Computed values

At the ωB97M-V/SMD//B3LYP-D4 with no outer waters level, [Fe(NH3)4(H2O)2]²⁺(aq) (octahedral, S = 2) (remark: a species may have a lower form) shows a lowest Wiberg bond order from Fe to ammonia of 0.19, a highest Wiberg bond order from Fe to ammonia of 0.20 and a Wiberg index of the iron–water bond of 0.12.